Calculated properties

Task: estimate the r2SCAN result for Eu1 O7 P2 Rb2 (space group C2/c, #15).
Answer: μ_Eu 6.76 Bohr magnetons

Task: estimate the r²SCAN+U+rVV10 result for Cl8 Cu2 Na1 Zr1 (space group P-1, #2).
Answer: μ_Cu 0.33 Bohr magnetons

Task: estimate the r2SCAN result for ordered Zr1.5Ti0.5Cu (space group P4/mmm, #123).
Answer: μ_Cu 0.06 Bohr magnetons

Task: estimate the r2SCAN result for YScMg3 (space group P-1).
Answer: μ_Y 0.12 Bohr magnetons and μ_Sc 0.12 Bohr magnetons

Task: estimate the r2SCAN result for TiNi4As2 (space group P42/mnm).
Answer: μ_Ti 0.36 Bohr magnetons and μ_Ni 0.10 Bohr magnetons

Q: What does r²SCAN+U give for MnNpTiO6 (space group P-31c)?
A: The μ_Mn is 4.30 Bohr magnetons, the μ_Np is 1.12 Bohr magnetons, the μ_Ti is 0.05 Bohr magnetons and the μ_O is -0.04 Bohr magnetons.

Q: What does r2SCAN give for Al1 Mn1 V6 (space group Pm-3, #200)?
A: The μ_V is 0.34 Bohr magnetons and the μ_Mn is -2.64 Bohr magnetons.

Task: estimate the r2SCAN result for Eu1 Mo1 O6 Sr2 (space group P21/c, #14).
Answer: μ_Eu 6.32 Bohr magnetons and μ_Mo 0.28 Bohr magnetons

Task: estimate the r2SCAN result for Cr1 P1 Pd4 Pt1 (space group P4/mmm, #123).
Answer: μ_Cr 3.43 Bohr magnetons and μ_P -0.03 Bohr magnetons

Task: estimate the r²SCAN+rVV10 result for Nb1 S1 Se1 (space group P-3m1, #164).
Answer: μ_Nb 0.45 Bohr magnetons and μ_S 0.03 Bohr magnetons

Task: estimate the r²SCAN+U result for Bi1 Cr2 Ir1 O8 (space group Cmmm, #65).
Answer: μ_Cr 2.31 Bohr magnetons and μ_Ir -0.65 Bohr magnetons

Task: estimate the r²SCAN+U result for Ni1 O6 Rb1 S2 (space group R-3, #148).
Answer: μ_Ni 1.66 Bohr magnetons and μ_O -0.06 Bohr magnetons

Q: What does r2SCAN give for ScTi2Mn9 (space group R-3m)?
A: The μ_Sc is -0.15 Bohr magnetons and the μ_Ti is -1.06 Bohr magnetons.

Q: What does r2SCAN give for Ca1 Ni10 Zr1 (space group Pmmm, #47)?
A: The μ_Ca is -0.04 Bohr magnetons and the μ_Zr is -0.13 Bohr magnetons.

Q: What does r2SCAN give for FeNi5 (space group C2/m)?
A: The μ_Fe is 3.04 Bohr magnetons.

Q: What does r2SCAN give for Ga1 Ir1 Ni1 Ta1 (space group I-4m2, #119)?
A: The μ_Ta is 0.13 Bohr magnetons, the μ_Ni is 0.65 Bohr magnetons, the μ_Ir is 0.16 Bohr magnetons and the μ_Ga is 0.03 Bohr magnetons.

Q: What does r²SCAN+rVV10 give for Sb1 Y1 Zr1 (space group P4/nmm, #129)?
A: The μ_Y is 0.14 Bohr magnetons and the μ_Zr is 0.12 Bohr magnetons.

Task: estimate the r2SCAN result for Li3 Pu3 S8 Sn1 (space group R-3m, #166).
Answer: μ_Pu 4.70 Bohr magnetons and μ_Sn 0.04 Bohr magnetons

Q: What does r2SCAN give for Bi1 N2 U2 (space group I4/mmm, #139)?
A: The μ_Bi is -0.23 Bohr magnetons, the μ_U is 1.41 Bohr magnetons and the μ_N is -0.13 Bohr magnetons.

Q: What does r²SCAN+U give for Br6 Cs1 Na1 Np1 (space group P-31c, #163)?
A: The μ_Np is 2.99 Bohr magnetons.

Task: estimate the r2SCAN result for FeRh2Cu2 (space group R-3m).
Answer: μ_Fe 3.27 Bohr magnetons, μ_Rh 0.85 Bohr magnetons and μ_Cu 0.07 Bohr magnetons

Q: What does r2SCAN give for ordered Zr0.5Ti2.5Mn2 (space group P4/mmm, #123)?
A: The μ_Zr is 0.04 Bohr magnetons.

Q: What does r²SCAN+U give for Cr1 O4 Sr2 (space group Pna21, #33)?
A: The μ_Cr is 1.50 Bohr magnetons.

Task: estimate the r2SCAN result for Ga6 Mg1 Sr12 (space group Im-3, #204).
Answer: μ_Mg -0.42 Bohr magnetons

Task: estimate the r2SCAN result for O6 Sb1 Sr3 (space group R-3, #148).
Answer: μ_O 0.16 Bohr magnetons

Q: What does r²SCAN+rVV10 give for Br2 Cl6 Cs1 Pu1 (space group P-1, #2)?
A: The μ_Pu is 3.16 Bohr magnetons.

Task: estimate the r2SCAN result for Fe3 Rh4 Sn1 (space group P4/mmm, #123).
Answer: μ_Rh 0.21 Bohr magnetons

Task: estimate the r²SCAN+rVV10 result for Sr2InNpS6 (space group P21/c).
Answer: μ_Np 2.33 Bohr magnetons

Q: What does r2SCAN give for B2 NiZn?
A: The μ_Ni is 0.21 Bohr magnetons.

Task: estimate the r²SCAN+rVV10 result for Gd1 K2 P2 S7 (space group C2, #5).
Answer: μ_Gd 6.99 Bohr magnetons

Q: What does r2SCAN give for Mn1 Na3 Se6 Y2 (space group C2/m, #12)?
A: The μ_Mn is 3.98 Bohr magnetons.

Task: estimate the r2SCAN result for NbCoIrGa (space group F-43m).
Answer: μ_Nb 0.11 Bohr magnetons, μ_Co 1.74 Bohr magnetons and μ_Ir 0.19 Bohr magnetons